First-principles data

Q: What does HSE06 give for a (110)-oriented surface of Mn3Fe4 (C2/m, no. 12) (film thickness 11.4 Å) (remark: doubtful)?
A: The work function is 4.1 eV.

Q: What does HSE06 give for a (10-10)-oriented surface of Ba3FeSb2O6 (P-3m1, no. 164) (film thickness 10.0 Å) (remark: not the ground state; doubtful: the cells may be in different spin or electronic states, so their differences needn't come from the stated change)?
A: The work function is 3.1 eV.

Q: What does LDA give for a (10-10)-oriented surface of Sc3NiAl3Si2 (P-62m, no. 189) (film thickness 22.7 Å)?
A: The work function is 3.6 eV.

Task: estimate the HSE06 result for a (100)-oriented surface of SrRu2SiP (I4mm, no. 107) (film thickness 4.1 Å).
Answer: work function 3.9 eV

Task: estimate the PBEsol result for a (311)-oriented surface of VMo (Fd-3m, no. 227) (film thickness 11.0 Å).
Answer: work function 3.8 eV

Task: estimate the MS0 result for a film, in (010) orientation, of AlCu (~8 Å thick, indexed on the ordered crystal's axes, outermost Al replaced by Ti).
Answer: work function 4.5 eV

Task: estimate the TASK result for the (110) surface of SrAgO2 (C2/m) (14.3 Å film).
Answer: work function 5.1 eV

Q: What does HSE06 give for a (010)-oriented surface of Pd4Cu3In2 (C2/m, no. 12) (film thickness 6.0 Å)?
A: The work function is 4.6 eV.

Task: estimate the PBEsol result for a (100)-oriented surface of Rb2NaHgF6 (I4/m, no. 87) (film thickness 12.3 Å).
Answer: work function 7.1 eV

Q: What does PBEsol give for a (110)-oriented surface of MgPtNiAl (F-43m, no. 216) (film thickness 17.0 Å)?
A: The work function is 4.4 eV.

Task: estimate the PBEsol result for a (11-20)-oriented surface of TbAl2Ge2 (P-3m1, no. 164) (film thickness 4.2 Å).
Answer: work function 3.9 eV

Q: What does PBEsol give for a film, in (0001) orientation, of IrZn2Ge (with a thickness of about 8 Å, orientation given in the ordered crystal's own axes)?
A: The work function is 4.0 eV.

Q: What does r2SCAN give for a (110)-oriented surface of Y2CuTe (Cmcm, no. 63) (film thickness 7.9 Å)?
A: The work function is 3.0 eV.

Task: estimate the r2SCAN+SOC result for a (110)-oriented surface of CaYPt2 (Amm2, no. 38) (film thickness 10.0 Å).
Answer: work function 3.3 eV

Task: estimate the PBEsol result for a (11-20)-oriented surface of BaCaAg2Zn2 (P-3m1, no. 164) (film thickness 9.3 Å).
Answer: work function 3.1 eV

Q: What does LDA give for a (111)-oriented surface of CmPd3 (Pm-3m, no. 221) (film thickness 7.1 Å) (remark: not the ground state)?
A: The work function is 4.3 eV.